Computed values

Calculations on the gas-phase dissociation FeCpEt(CO)2⁺ → FeEt(CO)2 + Cp⁺ with ωB97M-V//ωB97X-D3(BJ) (remark: not checked against measurements) yield a ΔE of dissociation at 0 K of 4.39 eV.
Calculations on an O atom (bonded to 3 In; 3.67 Å from the defect) at interstitial H (charge -1; as a hydroxyl; nearest metals In at 2.6 Å, In at 2.7 Å, In at 2.7 Å, In at 2.7 Å and In at 2.7 Å) in amorphous mixed oxide of indium, gallium and zinc in the atomic proportions 4:1:1 with r2SCAN (remark: not checked against measurements; a learned potential made the glass; the structure isn't a minimum in HSE06; it may ionize in a larger cell; metals trap two of the electrons, and in HSE06 such forms are almost never as stable as charge +1; without the cell's charged background, about 0.2 eV higher per unit of positive charge; with the core hole its sign may differ) yield an initial-state ΔBE(O 1s) vs. the O mean in the defect-free film of -0.18 eV and an initial-state chemical shift of the O 1s XPS binding energy from the same atom's defect-free value of 0.17 eV.
With r2SCAN+rVV10, we obtain for 2H-WSe2 (P63/mmc) with Re on 12.5% of the W sites (2.0×10²¹ cm⁻³) (bulk layered crystal, periodic array of neutral dopants, at the undoped r2SCAN+rVV10 lattice, site symmetry mm2) (remark: not checked against measurements; another form is close in energy, and other methods may prefer it) a mean Re nearest-neighbour bond length of 2.531 angstrom, a shortest Re nearest-neighbor distance of 2.494 angstrom, a maximum nearest-neighbor (NN) distance d$_{max}$ of Re of 2.549 angstrom, a Re off-centering distance of 0.20 angstrom, a mean nearest-neighbour distance at the substitution site in the pristine host of 2.533 angstrom and a mean linear eigenstrain of the cell of -0.082 %.
Calculations on a Sc–Ti defect pair (Sc$_{\mathrm{Si}}$–Ti$_{\mathrm{Si}}$) in 4H-SiC (4H polytype, charge -1, on the Si site with 4 C at 1.88 to 1.89 Å, atom: Sc with 4 C at 2.10 to 2.14 Å, part of the defect) with r2SCAN ΔSCF (remark: such values missed their lab check, which had only other elements) yield a Sc 2p core-level shift with respect to Sc_Si in the -1 charge state of 0.06 eV, an initial-state component of the Sc 2p XPS chemical shift, referenced to scandium substituting for silicon in the -1 charge state of 0.09 eV and a final-state screening term in ΔE$_B$(Sc 2p) relative to Sc_Si(q = -1) of -0.03 eV.